Calculated properties

1. superlattice of alternating rutile TiO2 and GeO2 layers in the (101) orientation, 1 cation layers alternating with 1, no applied stress, P21/c space group: r2SCAN+rVV10 (remark: not checked against measurements) mean bond distance around Ti 1.951 Å, minimum bond length around Ti 1.934 Å, effective coordination number of Ti 6, Δr_max(Ti) from the ideal site 0.00 Å, mean bond distance around Ge 1.896 Å, minimum bond length around Ge 1.875 Å
2. InGaZnO4 (amorphous), O atom (bonded to 4 In; 2.58 Å from the defect) at interstitial H (charge +1; as a hydroxyl; nearest metals In at 2.4 Å, In at 2.7 Å, Zn at 2.8 Å, Ga at 2.8 Å and In at 2.9 Å): r²SCAN (remark: such values missed their lab check; a learned potential made the glass) ¹⁷O QCC (C_Q) -2.13 MHz, EFG asymmetry parameter η 0.43
3. 4H-SiC (P63mc), platinum atom occupying a silicon lattice site, 4H structure, h site of the Si sublattice, defect charge +2, 1 × 10^20 defects per cm³, scattering by free carriers omitted, mean over directions: PBEsol (partly with r2SCAN force constants) + T-matrix and Boltzmann transport (remark: the same calculation in r2SCAN missed its lab check on dopants that give free carriers; the defect's scattering is probably a little low; from a small supercell, whose images affect the defect strongly) LTC at 300 K with the defect modelled solely by changes in interatomic force constants 281 W/m·K
4. freestanding HfO2 membrane with (111) faces and 5 cation layers, derived from the monoclinic P21/c polymorph, HCl uptake: 3 per 49 Å² per face: LDA on r2SCAN+rVV10 geometries (remark: not checked against measurements) γ_surf (mean of both faces, relative to the crystal and free HCl at 0 K) -0.05 J m-2, energy with respect to the bulk monoclinic (P21/c) phase and isolated HCl at 0 K -14.8 meV per cation, E_ads per HCl on the clean slab (negative if exothermic) -1.711 eV
5. near-interface Si vacancy in a pseudomorphic Si0.75Ge0.25/Si(001) heterostructure, d_int = 0.7 Å in Si0.75Ge0.25 (interface #1), 1NN shell: 1 Ge, 3 Si: HSE06 (remark: one site in one model) spin-only total magnetic moment of the supercell, charge state -1 1 μB, R_min(Si-Si) across the vacancy (charge -1) 2.76 Å, highest Hirshfeld atomic spin density, on Si, q = -1 0.30 μB
6. amorphous phase of Al2SiO5, reaction Al-O + H2O → Al-OH + H-O of one molecule with one Al-O bond, a single typical 1.8 Å bond between the attacked Al (bound to 4 O) and the leaving O (bound to 3 Al, angles to the bond 123° and 127°): r2SCAN on r2SCAN+rVV10 geometries (remark: the same calculation in r2SCAN+rVV10 missed its lab check on reaction energies; a learned potential made the glass; other bonds change too; the search is unsure in glasses with a metal; the attacked bond doesn't fully break) energy of reaction from the separated gas molecule and glass, negative when energetically favored 1.05 eV
7. bare Mo(110) slab, reaction aniline → NHPh* + H* (by N-H scission), cell footprint 1.12 nm²: rev-vdW-DF2//r2SCAN+rVV10 (remark: not checked against measurements) reaction energy to the adsorbed products relative to the separated reactants (annealed surface) -3.34 eV
8. Ge, sulfur-oxygen pair (S_Ge–O_i), at the measured lattice, charge 0, C1 symmetry, local vibrational mode: the 4th highest of 4: r²SCAN Δω_harm (³²S → ³⁴S, defect S atom) -3.2 cm^-1
9. hydroxylated rutile SnO2(110), with 4.7 terminal OH and 4.7 bridging OH per nm²: PBEsol ΔSCF on r2SCAN+rVV10 geometries (remark: its lab check passed, but had no case like this; its calibration, in a metal, may not carry over) Sn 3d5/2 core-electron binding energy (CEBE) in the slab interior at ~7 Å depth, referred to vacuum and anchored to one measured line 491.76 eV
10. sublimation Sb2Cl10(s) → Sb2Cl10(g) (SMILES [Cl][Sb-]1([Cl])([Cl])([Cl])[Cl+][Sb-]([Cl])([Cl])([Cl])([Cl])[Cl+]1), molecular solid, space group: P21/c, formula units per primitive cell: 4: PBE0-D4//rev-vdW-DF2 (remark: the same calculation in rev-vdW-DF2 missed its lab check on differences between like compounds) electronic energy change on sublimation (no vibrational terms) 115.1 kJ mol⁻¹, molar sublimation enthalpy Δ_subH_m(298 K) 110.1 kJ mol⁻¹, DFT-D4 dispersion term in the electronic sublimation energy 139.9 kJ mol⁻¹
11. one Rh atom on free-standing monolayer h-BN with a single B vacancy whose 3 rim atoms are replaced by O: rev-vdW-DF2 on r2SCAN+rVV10 geometries (remark: not checked against measurements; a trap on the path costs more to leave) energy barrier for passing through the monolayer from the landing site 1.33 eV
12. ScPdSi (Pnma), r2SCAN structure, axes b < a < c: LAK ballistic-limit conductance per cross-sectional area, current crossing the (001) plane 0.290 ×10¹⁵ S/m², ballistic-limit conductance per cross-sectional area, current crossing the (100) plane 0.314 ×10¹⁵ S/m², ballistic-limit conductance per cross-sectional area, current crossing the (010) plane 0.618 ×10¹⁵ S/m², ballistic-limit conductance per cross-sectional area, current crossing the (110) plane 0.542 ×10¹⁵ S/m², ballistic-limit conductance per cross-sectional area, current crossing the (101) plane 0.323 ×10¹⁵ S/m², ballistic-limit conductance per cross-sectional area, current crossing the (011) plane 0.561 ×10¹⁵ S/m²
13. Ni2ScSi2 (I4/mmm): r2SCAN + spin-orbit coupling (remark: not checked against measurements) ballistic-limit conductance per cross-sectional area, current crossing the (001) plane 0.978 ×10¹⁵ S/m², ballistic-limit conductance per cross-sectional area, current crossing the (100) plane 0.728 ×10¹⁵ S/m², ballistic-limit conductance per cross-sectional area, current crossing the (110) plane 0.690 ×10¹⁵ S/m², ballistic-limit conductance per cross-sectional area, current crossing the (101) plane 0.776 ×10¹⁵ S/m², ballistic-limit conductance per cross-sectional area, current crossing the (111) plane 0.719 ×10¹⁵ S/m², ⟨G/A⟩ in the ballistic limit, averaged over all plane normals 0.820 ×10¹⁵ S/m²
14. isolated neutral As–Kr atom pair, lowest-energy state found, separate α and β spatial orbitals: scalar-relativistic r2SCAN expectation value of S² at a separation of 0.7 Å 0.77, expectation value of S² at a separation of 0.8 Å 0.76, expectation value of S² at a separation of 0.9 Å 0.76, expectation value of S² at a separation of 1 Å 0.76, expectation value of S² at a separation of 1.1 Å 0.76, expectation value of S² at a separation of 1.2 Å 0.76
15. bare W(110) slab, reaction HfCp(NMe2)3 → C11H22HfN3* + H* (by C-H scission; HfCp(NMe2)3 = (cyclopentadienyl)tris(dimethylamido)hafnium) at a full inhibitor layer of butylphosphonic acid (bound by BuPO3H2 → PC4H10O3* + ½ H2; 5.4 per nm²), at a gas pressure of 10 Pa, in a 1.48 nm² simulation cell: transition-state theory on optB88-vdW//r2SCAN+rVV10 (remark: not checked against measurements; a surface atom is drawn up, over an unknown barrier; from a constrained structure, not a true saddle; with estimated vibrations) decadic logarithm of the rate coefficient in s⁻¹ for reaction out of the adsorbed state at 250 °C -86.3
16. the gas-phase dissociation GaH2Me⁺ → GaHMe + H⁺: ωB97M-V//ωB97X-D3(BJ) (remark: not checked against measurements) D(0 K) 7.55 eV